Crystal	Symmetry	System	Functional	Remark	Result
the reaction Co(CH2CHCH2)(CO)3* → Co(CH2CHCH2)(CO)2* + CO* on Co(0001)	-	-	r²SCAN+rVV10//rev-vdW-DF2	the same calculation in rev-vdW-DF2 missed its lab check; its magnetic state may differ from rev-vdW-DF2's; it probably has a faster way to split; the saddle is mainly another motion than the bond's breaking	energy of the transition state relative to the gas-phase reactant -2.49 eV
zinc-blende gallium phosphide	-	defect pair of the Ga vacancy and interstitial H, charge -1, spin 1/2, about Cs symmetry, nucleus: P with 3 Ga at 2.32 to 2.34 Å, 3.67 Å from the atom with the most spin, mean of 2 alike	r²SCAN on HSE06 geometries	the isotropic part lacks core polarization	isotropic ³¹P hyperfine coupling a 119 MHz; axial ³¹P hyperfine coupling b (A∥ = a + 2b) 19.0 MHz
initially bare Si(100), with buckled dimers (p(2×2)), after adding 10.2 Cl per nm²	-	one impact of a neutral 5 eV H atom, incident along the normal, aimed at a point 0.1 Å from the highest Si atom, on a line that passes 1.85 Å from Cl 1.0 Å above the top and 0.10 Å from Si at the top, slab at 0 K, depths below the host's highest atom, negative above it	r²SCAN molecular dynamics	one trajectory, not a mean	distance from the projectile to its nearest atom (at 13.1 fs) 1.98 Å; distance from the projectile to its nearest atom (at 15.3 fs) 2.44 Å; distance from the projectile to its nearest atom (at 17.5 fs) 2.90 Å
polar orthorhombic hafnia	No. 29	defect pair of a N-for-O substitution and a Ta-for-Hf substitution, charge +1, spin 1/2, on the O site with 3 Hf at a mean 2.10 Å, about C1 symmetry, nucleus: O with 3 Hf at 2.03 to 2.16 Å, 2.68 Å from the atom with the most spin	hybrid DFT (HSE06)	the electron may be partly the host's own	isotropic ¹⁷O hyperfine coupling a -11.9 MHz; axial ¹⁷O hyperfine coupling b (A∥ = a + 2b) -6.38 MHz; quadrupole coupling eQVzz/h of ¹⁷O 1.89 MHz; field-gradient asymmetry η 0.37; net spin on the atom (in its Voronoi cell) 0.036 electrons; net s spin on the atom (in its PAW sphere) 0.002 electrons
non-crystalline In-Zn oxide of metal composition In:Zn = 2:1	-	O atom (bonded to 3 In; 3.39 Å from the defect) at an O vacancy (charge +2; the missing O was bonded to 4 In and 1 Zn; nearest metals In at 2.3 Å, In at 2.3 Å, Zn at 2.4 Å, In at 2.4 Å and In at 2.5 Å)	DFT (r2SCAN)	not checked against measurements; a learned potential made the glass; without the cell's charged background, about 0.2 eV higher per unit of positive charge; with the core hole its sign may differ	initial-state O 1s binding-energy shift (relative to its element's mean in the defect-free film) -0.04 eV; initial-state O 1s binding-energy shift (relative to the same atom without the defect) 0.05 eV
substitutional N on the O site near the interface of SiO2 on the polar faces of Al0.25Ga0.75N	-	2.5 Å into the amorphous SiO2 from interface 2, the N face, (000-1), of Al0.25Ga0.75N against SiO2, at a site bonded to 2 Si	TASK	one site in one model; the same calculation in HSE06 missed its lab check	transition level above valence band of Al0.25Ga0.75N (+1/0) 0.35 eV; transition level above valence band of Al0.25Ga0.75N (0/-1) 1.74 eV
pristine TiN (100) facet	-	N atom (in C4H10N; bonded to 2 C, and to Ti of the surface) of the adsorbed product of the step SiH2(NEt2)2 → SiH2(NEt2)* + NEt2*, coverage 0.86 per nm²	r²SCAN ΔSCF on r²SCAN+rVV10 geometries	its lab check passed, but had no case like this; the program warned about the relaxation's electronic state; the product may have lower forms; the hole is probably overscreened in this small cell	core-level N 1s binding energy (from the Fermi level, calibrated to one measured line) 397.85 eV; core-level N 1s binding-energy shift (relative to the substrate's own line) 0.63 eV; final-state (screening) part of the N 1s shift (relative to the substrate's own line) 0.95 eV
gaseous BCl2(NH3)	-	name: amminedichloroboron	PBE0-D3(BJ)//ωB97X-D3(BJ)	not checked against measurements; this method's vertical and adiabatic electronic energies are in an impossible order, so at least one is poor	vertical electron affinity 0.22 eV; adiabatic electron affinity (the anion is in loosely held pieces) 0.25 eV
alpha-quartz silica	-	Ag-for-Si substitution, net spin 2 μB at charge +1 and 1 μB at charge 0	HISS	the same atoms are lower as another defect; this method missed its lab check	transition level above valence band (+1/0) 1.28 eV; transition level below conduction band (+1/0) 7.70 eV
non-crystalline In-Zn oxide of metal composition In:Zn = 1:5	-	Zn atom (bonded to 4 O; 3.83 Å from the defect) at an O vacancy (charge +2; the missing O was bonded to 2 In and 2 Zn; nearest metals Zn at 2.0 Å, In at 2.4 Å, Zn at 2.6 Å, In at 2.9 Å and Zn at 3.3 Å)	DFT (r2SCAN)	not checked against measurements; a learned potential made the glass; without the cell's charged background, about 0.2 eV higher per unit of positive charge; with the core hole its sign may differ	initial-state Zn 1s binding-energy shift (relative to its element's mean in the defect-free film) 0.26 eV; initial-state Zn 1s binding-energy shift (relative to the same atom without the defect) 0.49 eV
amorphous Ru45Mo30N25	-	melt-quenched	LDA on PBEsol geometries	a learned potential made the glass	density of states at the Fermi level 0.69 states/(eV atom)
short-circuited Rh(111)/Hf0.5Zr0.5O2(111)/Rh(111) capacitor with the film in the ferroelectric Pca2_1 phase	-	6 cation planes thick, ordered alloy, fcc Rh strained to fit the film, abrupt single-domain model, polarization counted from cubic fluorite, with 1/2 O added for each outermost cation at its top interface, polarized toward the top interface	RPBE on r²SCAN+rVV10 geometries	not checked against measurements	out-of-plane electric field in the film (negative if it opposes the polarization) 4.0 MV/cm
p(2×2) asymmetric-dimer reconstruction of clean Ge(100)	-	F atom (in F2S; bonded to S; one of 2 alike) of reacted SF4 (split into F2S (on Ge) and 2 × F (on Ge)), coverage 0.78 per nm²	r²SCAN ΔSCF on r²SCAN+rVV10 geometries	not checked against measurements; other products may be lower; less sure, as electrons probably drifted into a level that the hole pulls down	core-level F 1s binding-energy shift (relative to F bonded to S in gaseous SF4, a mean over 4 such atoms) -3.09 eV; final-state (screening) part of the F 1s shift (relative to F bonded to S in gaseous SF4, a mean over 4 such atoms) -3.48 eV
non-crystalline In-Ga oxide of metal composition In:Ga = 1:2	-	O atom (bonded to 2 In and 2 Ga; 3.32 Å from the defect) at interstitial H (charge -1; as a hydroxyl; nearest metals Ga at 2.5 Å, Ga at 2.6 Å, In at 2.9 Å, In at 3.1 Å and Ga at 3.3 Å)	DFT (r2SCAN)	not checked against measurements; a learned potential made the glass; it may ionize in a larger cell; metals trap two of the electrons, and in HSE06 such forms are almost never as stable as charge +1; without the cell's charged background, about 0.2 eV higher per unit of positive charge; with the core hole its sign may differ	initial-state O 1s binding-energy shift (relative to its element's mean in the defect-free film) 0.08 eV; initial-state O 1s binding-energy shift (relative to the same atom without the defect) 0.04 eV
amorphous La2Si2O7	-	reaction La-O + CH3OH → La-OCH3 + H-O of one molecule with one La-O bond, lowest found in a search over such bonds	rev-vdW-DF2 on r²SCAN+rVV10 geometries	barely checked against measurements; a learned potential made the glass; probably about 0.2 eV too low, to judge by coupled cluster on molecules; the search is unsure in glasses with a metal; the molecule may have easier ways to react	transition-state energy (relative to the free gas and the empty glass) -0.42 eV
an extra Ni atom in amorphous As2Se3	-	mean over cells' lowest sites	HSE06 on r²SCAN geometries	not checked against measurements; a learned potential made the glass; the guest binds to a flaw of the glass in some cells; this method may prefer other sites; charge or spin leaves the guest in some cells; an electronic state is unsure	transition level above valence band (+3/+2) 0.18 eV
surface step C2H5* + O* → CH3CH* + OH* on the (100) face of iridium	-	-	harmonic transition-state theory on optB88-vdW//rev-vdW-DF2	the same calculation in rev-vdW-DF2 missed its lab check on barriers	log10 of the forward rate constant in s⁻¹ (200 °C, per site at unit coverages) 6.2; log10 of the forward rate constant in s⁻¹ (300 °C, per site at unit coverages) 7.3; log10 of the forward rate constant in s⁻¹ (400 °C, per site at unit coverages) 8.0; log10 of the backward rate constant in s⁻¹ (300 °C, per site at unit coverages) 3.9
RhAl (rhodium aluminide)	No. 221	vacancy-assisted W migration, on Rh's site, paired with a vacancy of Rh	DFT (r2SCAN)	not checked against measurements; activation energies built on it missed their lab check	migration barrier (in all three dimensions) 3.76 eV; top of the highest hop in which the guest moves (above the lowest guest-vacancy pair) 3.76 eV
non-crystalline Ga-Zn oxide of metal composition Ga:Zn = 2:1	-	O atom (bonded to 3 Ga; 3.94 Å from the defect) at interstitial H (charge -1; as a hydroxyl; nearest metals Ga at 2.4 Å, Ga at 2.5 Å, Ga at 2.6 Å, Ga at 2.8 Å and Zn at 3.0 Å)	DFT (r2SCAN)	such values missed their lab check; a learned potential made the glass; metals trap two of the electrons; includes a lasting rearrangement of the glass	quadrupole coupling C_Q of ¹⁷O 6.56 MHz; field-gradient asymmetry η 0.35
InGaZnO4 (amorphous, low density, 5.24 g/cm³)	-	Zn atom (neighbours O at 1.96, 1.98 and 2.03 Å; H at 1.65 Å; nearest metal In at 3.13 Å; 1.65 Å from the defect) at an O vacancy holding one H (charge -1; as H on metal; the missing O was bonded to 2 In and 1 Zn; nearest metals In at 1.5 Å, In at 1.8 Å, Zn at 2.1 Å, Ga at 3.3 Å and Zn at 3.5 Å)	LAK ΔSCF on r²SCAN geometries	not checked against measurements; a learned potential made the glass; it may ionize in a larger cell; metals trap two of the electrons, and in HSE06 such forms are almost never as stable as charge +1; without the cell's charged background, about 0.2 eV higher per unit of positive charge	core-level Zn 2p binding-energy shift (relative to its element's mean in the defect-free film) -0.27 eV
an O vacancy with added NH near the interface of amorphous HfO2 on amorphous In2O3	-	0.6 Å into the amorphous In2O3 from interface 1	DFT (r2SCAN)	one site in one model; the passivant doesn't stay bonded at the defect; this method missed its lab check	O-H bond length (charge state +6) 0.968 Å; harmonic O-H stretch wavenumber (charge state +6) 3715 cm-1; anharmonic O-H stretch wavenumber (charge state +6) 3536 cm-1; harmonic O-D stretch wavenumber (charge state +6) 2705 cm-1; anharmonic O-D stretch wavenumber (charge state +6) 2609 cm-1
MgZn3Se4	No. 215	Cd-for-Mg substitution, an ordered alloy, with the pure elements as reservoirs	r²SCAN with HSE06 band edges	not checked against measurements	formation energy with Fermi level in mid gap 1.41 eV; most stable charge with Fermi level in mid gap 0.00 e
Si0.5Ge0.5(100)-(2×1), with one H on each dimer atom	-	etch step (*Ge)2(*SiH)Ge• + Br2(g) → (*Ge)2(*SiH)GeBr + Br(g) (the dangling bond taking Br from Br2), 1.22 nm² cell	r²SCAN+rVV10	this method missed its lab check on barriers; a higher saddle may lie on the way; no saddle was found; one random arrangement of the alloy; other bonds change too; semilocal DFT tends to lower or remove radicals' barriers; the by-product is still bonded	overall barrier (largest rise from any state to a later one, desorption included) 1.07 eV
thermal ALD of NiSi on Ni/Si-terminated NiSi(111) from Ni(CO)4, then SiH3Cl	-	doses: 10 Pa for 2 s then 100 Pa for 10 s, with 5 s purges	a mean-field microkinetic model on r²SCAN+rVV10//rev-vdW-DF2 (worse than guessing on published processes)	this model missed its lab check; growth from the precursor alone may be false; the model has no sink for the precursor's carbon, so any that stays limits growth; no growth of NiSi, with solid C favoured; that may be false, as this functional puts deposition too far uphill	net Ni growth per cycle (100 °C) 0.00 atoms/nm²; net Si growth per cycle (100 °C) 0.00 atoms/nm²